Computed values

formula & symmetry & theory & computed excess of the least direct gap over the band gap by G0W0 with spin-orbit coupling [eV] \\
\hline
RbInTe2 & I4/mcm & G0W0@r2SCAN (with r2SCAN's spin-orbit coupling added) & 0.53 \\
zincblende cadmium(II) telluride & F-43m & G0W0@r2SCAN (with r2SCAN's spin-orbit coupling added) & 0.00 \\